1. nitrogen substituting for oxygen in amorphous InGaZnO4 with a low density of 5.53 g/cm³, on the oxygen site formerly bound to gallium at 1.83 Å, zinc at 1.98 and 2.49 Å and indium at 2.16 Å, Fermi energy at the conduction band edge, with respect to ½N2 and ½O2: r2SCAN (remark: a learned potential made the glass; not checked against measurements, and a related check on crystals missed; one site in one model) energy required to form the defect in charge state +1 5.84 eV, energy required to form the defect in charge state -1 3.99 eV
2. Si(111), with one H on each top Si atom, after replacing 5.2 H per nm² by F, removal of one surface atom as SiF2(g), 1.15 nm² cell: r2SCAN+rVV10 (remark: not checked against measurements; an upper bound) ΔE_removal at the most favorable site found, with any ligands drawn from the surface 5.35 eV
3. a-SiO2 (normal density, bond-switching model), one H2 molecule, diffusion bottleneck in a single cell, its center 2.53 Å from the closest atom of the guest-free glass, closest contact d(H–O) = 2.58 Å: rev-vdW-DF2 on r2SCAN+rVV10 geometries (remark: the same calculation in r2SCAN+rVV10 missed its lab check on average over such films; the glass is a bond-switching model) activation energy for permeation, from the gas phase to the top of the easiest path through the glass 0.08 eV, migration barrier from the lowest-energy site to the highest saddle point on the most favorable path through the glass 0.22 eV
4. surface step CH2C(O)CHCCHC* + O* → CHC(O)CHCCHC* + OH* on the (0001) face of ruthenium: rev-vdW-DF2 (remark: not checked against measurements) reaction energy for separately adsorbed reactants and products 0.97 eV